DFT results

YScWO6 [P-31c]
functional: r²SCAN shifted to the HSE06 gap
refractive index at 589 nm (E ⊥ c): 2.19
refractive index n in the crystallographic c direction at λ = 589 nm: 2.09